Calculated properties

Task: estimate the LDA result for RhSc2AlS6 (space group R-3) (remark: doubtful: it includes the strain energy of another functional's geometry).
Answer: energy of mixing ΔE_mix (reference states: RhAl₃S₆ and RhSc₃S₆, both in space group R3̄) 34.03 meV atom⁻¹